{"compound": "reaction Al(Me-amd)Cl2* → Al(Me-amd)Cl* + Cl* on Al-terminated θ-CuAl2(001)", "system": "Me-amd: N,N'-dimethylacetamidinate", "method": "harmonic transition-state theory on rev-vdW-DF2", "remark": "this method missed its lab check on barriers", "log10 of the rate constant of the forward reaction in s⁻¹ at 200 °C": 8.8, "log10 of the rate constant of the forward reaction in s⁻¹ at 300 °C": 9.6, "log10 of the rate constant of the forward reaction in s⁻¹ at 400 °C": 10.1, "log10 of the site-normalized backward rate constant in s⁻¹ at unit coverages, 300 °C": 9.0, "log10 of the reactive sticking probability at 300 °C": 0.0}
{"compound": "non-crystalline InGaZnO4", "system": "11 non-hydroxyl O atoms (those within 4 Å of the defect) at interstitial H (charge +1; as a hydroxyl; nearest metals Ga at 2.5 Å, Ga at 2.6 Å, In at 2.6 Å, Ga at 2.9 Å and Zn at 3.1 Å)", "method": "r2SCAN", "remark": "not checked against measurements; a learned potential made the glass; without the cell's charged background, about 0.2 eV higher per unit of positive charge", "average initial-state O 1s core-level binding energy shift relative to the same atoms in the defect-free structure [eV]": 0.18}
{"compound": "isolated system of one neutral chromium atom and one neutral molybdenum atom", "system": "lowest-energy state found, classical scattering from the repulsive branch, as a function of c.m. collision energy", "method": "scalar-relativistic PBE0", "remark": "not checked against measurements", "diffusion cross section at 100 eV [Å²]": 3.49, "diffusion cross section at 300 eV [Å²]": 2.31, "diffusion cross section at 1000 eV [Å²]": 1.34, "diffusion cross section at 3000 eV [Å²]": 0.692}
{"compound": "gas-phase dissociative ionization e⁻ + C5Me5H → C5Me5 + H⁺ + 2 e⁻", "system": "parent molecule: pentamethylcyclopentadiene", "method": "B2GP-PLYP-D3(BJ)//ωB97X-D3(BJ)", "remark": "this method's mean absolute error is over its lab check's limit", "0 K thermochemical threshold energy [eV]": 16.85}
{"compound": "V/N co-doped HfO2 (antipolar o-phase, Pbca, 12.5% V on cation sites, 6.25% N on anion sites)", "system": "fully relaxed Hf28V4O60N4 supercell, one special quasi-random structure", "method": "r²SCAN+rVV10", "mean V charge state from Bader partitioning, positive for electron loss [e]": 2.17, "mean Hf charge state from Bader partitioning, positive for electron loss [e]": 2.72, "mean O charge state from Bader partitioning, positive for electron loss [e]": -1.34, "mean N charge state from Bader partitioning, positive for electron loss [e]": -1.16}
{"compound": "amorphous Si2N2O with 1.7 NH2, 3.4 OH and 3.4 NH per nm²", "system": "MoCl5 adsorbed, 1.18 nm² cell", "method": "HSE06-D3(BJ)//r²SCAN+rVV10", "remark": "not checked against measurements; includes a surface proton's move; one patch of a glass that a learned potential made; the slab has a lower form", "non-dissociative adsorption energy (negative if bound) [eV]": -1.68}
{"compound": "gaseous FeI2(CO)4", "system": "name: tetracarbonyldiiodoiron", "method": "ωB97M-V//ωB97X-D3(BJ)", "Fe 3d character of the added electron's orbital in the geometry-optimised anion [%]": 62, "I 5p character of the added electron's orbital in the geometry-optimised anion [%]": 30, "excess-electron orbital RMS radius (optimised anion) [Å]": 2.1}
{"compound": "atomic H adsorbed on Si-terminated tetragonal MoSi2(112) precovered with 3.2 CH per nm²", "system": "1.24 nm² cell", "method": "rev-vdW-DF2", "Bader charge on the adsorbate (net) [e]": -0.63, "adsorbate-induced work function change [eV]": 0.02, "harmonic ν_max of the adsorbate [cm-1]": 1986}
{"compound": "alpha-Al2O3", "space_group": "R-3c", "system": "interstitial O, net spin 1 μB at charge +1 and 0 μB at charge 0", "method": "HISS", "remark": "such values missed their lab check", "vertical optical emission energy, conduction band to defect, charge +1 before capture [eV]": 5.81, "vertical absorption energy for exciting a valence band electron to the defect at charge +1 [eV]": 3.63}
{"compound": "B2H6 adsorbed on the clean Mo(110) surface", "system": "coverage 0.89 per nm², reacted: split into B2H5 (on Mo) and H (on Mo), 2 B-H bonds opened", "method": "vdW-DF2", "remark": "the same calculation in r2SCAN+rVV10 missed its lab check", "reactive adsorption energy from the gas (negative if exothermic) [eV]": -2.00}
{"compound": "gas-phase fragmentation [PS2]⁺ (rearranged structure) → S⁺ + PS", "method": "ωB97M-V//ωB97X-D3(BJ)", "remark": "not checked against measurements", "0 K dissociation energy [eV]": 5.22}
{"compound": "CoCp2 adsorbed on TiN(111), with a full layer of O in the places of the next N, and H on one O in three", "system": "molecular adsorption, coverage 1.08 nm⁻²", "method": "r²SCAN+rVV10", "remark": "not checked against measurements; an idealized termination", "adsorption energy E_ads (negative = exothermic) [eV]": -0.92}